DFT results

We ran LDA on wurtzite Zn0.67Mg0.33O with In on 4.17% of the cation sites and compensating vacancies on 2.08% of the cation sites (stress-free, one quasi-random Zn29Mg16In2O48 cell, single domain) (remark: not checked against measurements) and found that its e31 is -0.59 C/m2, its e15 is -0.46 C/m2 and its e31,f is -1.73 C/m2.

When wurtzite ZnO with Na on 16.7% of the cation sites and Y on 16.7% of the cation sites (stress-free, one quasi-random Zn32Na8Y8O48 cell, single domain) is calculated with HSE (remark: not checked against measurements), the e31 is -0.39 C/m2, the e15 is -0.33 C/m2 and the e31,f is -1.99 C/m2.